First-principles data

PBEsol + Landauer transport predicts that the antiphase boundary on (0 1 1) with displacement vector 1/2[1 0 0] in fluorite PtAl2 (remark: the same calculation in r2SCAN missed its lab check on pure metals' clean boundaries) has a specific resistance of 0.800 fΩ m², a mean electron reflectance of 41.8 % and a Landauer conductance per unit cross-sectional area of 0.5222 ×10¹⁵ S/m².
transition-state theory on r2SCAN+rVV10 gives the reaction Si-O + H2O → Si-OH + H-O of one molecule with one Si-O bond in amorphous silicon oxycarbide with 9% C and no H (modelled as Si42C10O64) (at one 1.68 Å bond picked for a low transition state and for a low product, with the attacked Si bonded to 3 O and 1 C, and the leaving O to 2 Si at an angle of 125° to the bond) (remark: not checked against measurements; the glass is a bond-switching model; no tunnelling or back reaction) a common logarithm of the preexponential factor A in s⁻¹ (T = 25 °C, zero-point contribution included) of 12.0, a log10 of the rate constant in s⁻¹ from the pre-reaction complex at 400 °C of 8.7, a common logarithm of the rate per bond in s⁻¹ at sorption equilibrium with 1 bar of gas at 400 °C of 6.3, a common logarithm of the preexponential factor A in s⁻¹ (T = 400 °C, zero-point contribution included) of 11.3, a log10 of the rate constant in s⁻¹ from the pre-reaction complex at 900 °C of 9.5 and a common logarithm of the rate per bond in s⁻¹ at sorption equilibrium with 1 bar of gas at 900 °C of 5.9.
r2SCAN+rVV10 predicts that individual Li atom on a free-standing 1H-WSe<sub>2</sub> monolayer in which O occupies one Se site of the upper Se plane (where it lands from above) (remark: the spin state depends on the k-mesh) has a Hirshfeld spin moment of Li of 0.00 Bohr magnetons and a net magnetic moment (spin) of 1 Bohr magnetons.
HSE predicts that Ar in an interstitial position in ZrSiO<sub>4</sub> (zirconium silicate) (I4<sub>1</sub>/amd, #141) (remark: the guest may have taken a host atom's site; this charge state isn't settled) has a nearest-neighbour Ar–Zr distance, charge state +2 of 2.52 Å.
transition-state theory on optB88-vdW//r2SCAN+rVV10 predicts that W(CO)6 adsorbed on a full inhibitor layer of (dimethylamino)trimethylsilane (bound by SiMe3(NMe2) + H* → SiC3H9* + C2H7N; 2.8 per nm²) on a-SiO<sub>2</sub> with a surface OH coverage of 4.1 per nm² (1.45 nm² cell, gas at 10 Pa) (remark: not checked against measurements; one patch of a glass that a learned potential made; the slab has a lower form; with estimated vibrations) has a lg θ<sub>eq</sub> for molecular adsorption at 250 °C, with no reactions considered of -6.4.
PBE0-D3(BJ)//ωB97X-D3(BJ) gives gaseous GaPhCl2 (name: dichloro(phenyl)gallium) (remark: not checked against measurements) a vertical ionization energy of 9.58 eV, an adiabatic IE of 9.27 eV, a vertical electron affinity (VEA) of 0.39 eV, an adiabatic EA of 1.29 eV and an E(neutral) − E(anion) at the anion's equilibrium geometry of 2.47 eV.
RPBE//rev-vdW-DF2 gives the surface reaction between IrF<sub>6</sub>* and BH<sub>2</sub>* giving IrF<sub>5</sub>* and BH<sub>2</sub>F* on iridium (211) (remark: this method puts whole depositions too far uphill; a bond is so stretched that an adsorbate may be little more than its pieces) a reaction energy for separately adsorbed reactants and products of -1.05 eV.
B2GP-PLYP-D3(BJ)//ωB97X-D3(BJ) predicts that the gas-phase dissociative ionization e⁻ + SiH(vinyl) → SiH⁺ + C2H3 + 2 e⁻ (remark: not checked against measurements) has a 0 K thermochemical limit for the reaction of 11.46 eV.
r2SCAN + spin-orbit coupling gives WC-type zirconium monotelluride (r2SCAN structure) (remark: its Fermi surface is small, so slight doping could change this greatly) a mean Fermi velocity v<sub>F</sub> of 3.28 ×10⁵ m/s.
GGA-PBEsol predicts that HfO<sub>2</sub> (Pca2₁) doped with Ce at 6.25% of the cation sublattice ((001) film at +3% biaxial strain, one quasi-random Hf30Ce2O64 cell) (remark: not checked against measurements) has an a-axis lattice parameter of 5.405 Å, a b-axis lattice constant of 5.197 Å and a c-axis lattice constant of 4.985 Å.
r2SCAN+rVV10 gives the band of the twist of SiH2 bonded to Cl and Ge (one mode per cell) at the reacting site before the step SiH2Cl* → SiH* + HCl(g) (at two bonded surface atoms (Ge-SiH2Cl and Ge-H)) on otherwise H-covered Si(110) (1.3 nm² cell) a harmonic vibrational frequency of 696 cm⁻¹ and a harmonic frequency with H replaced by D of 501 cm⁻¹.
r2SCAN-D4//ωB97X-D3(BJ) gives the gas-phase dissociative ionization e⁻ + Si(OEt)2 → Si(OEt) + OEt⁺ (rearranged) + 2 e⁻ (remark: not checked against measurements) a 0 K thermochemical limit for the reaction of 10.93 eV.
rev-vdW-DF2//r2SCAN+rVV10 predicts that the etch step CH3Cl(g) → CH3 (on 1 O) + Cl (on 1 Zr) (CH3Cl breaking its C-Cl bond) on clean m-ZrO<sub>2</sub>(-111) (1.33 nm² cell) (remark: not checked against measurements) has an energy barrier from the adsorbed state of 1.36 eV, a saddle-point energy relative to the separated reactants of 0.71 eV, an energy barrier for the back reaction of 1.99 eV and an E<sub>a</sub>,overall (largest rise from any state to a later one) of 1.36 eV.
rev-vdW-DF2 gives O-site Cl in free-standing SnO single layer (remark: the same atoms are lower as another defect; not checked against measurements) a formation energy when neutral (from Cl2 gas and O2 gas) of 2.70 eV.
r2SCAN+rVV10 gives a C atom (in C4H12NSi; bonded to 3 H and C; one of 2 alike) of the adsorbed product of the step O-H* + SiH2(NEt2)2 → O-SiH2(NEt2)* + HNEt2 on hydroxylated α-Al2O3(0001), with 15.3 bridging OH per nm² (coverage 0.73 per nm²) (remark: the product may have lower forms) a bonded C–H distance of 1.09 Å, a carbon–carbon bond length of 1.52 Å and a height above the topmost non-hydrogen atom of the adsorbate-free surface of 3.2 Å.
rev-vdW-DF2//r2SCAN+rVV10 gives the reaction BuPO3H2 → C4H10O3P* + H* (by C-H scission; BuPO3H2 = butylphosphonic acid) on bare C54-TiSi<sub>2</sub>(001) slab (1.57 nm² cell) (remark: not checked against measurements; other bonds change too; the slab has a lower form) a reaction energy from the separated reactants to the adsorbed products of -1.26 eV.